Calculated properties

| compound | space group | system | functional | result |
|---|---|---|---|---|
| AuPdSrAs2 | - | film with its surfaces parallel to the (100) planes, about 9 Å thick (on the ordered crystal's own axes), with Ag for the outermost Au | PBEsol | density of states within about 0.2 eV of the Fermi energy 0.421 states/eV per atom |
| AlCuPt | - | film with its surfaces parallel to the (110) planes, about 8 Å thick | PBEsol | density of states within about 0.2 eV of the Fermi energy 0.384 states/eV per atom |
| tetragonal Au3Hf2 | I4/mmm | - | HISS | density of states within about 0.2 eV of the Fermi energy 0.372 states/eV per atom |
| L21-AlNi2Ti | - | - | PBEsol | density of states within about 0.2 eV of the Fermi energy 0.856 states/eV per atom; Fermi velocity averaged over the Fermi surface 3.063 10⁵ m/s |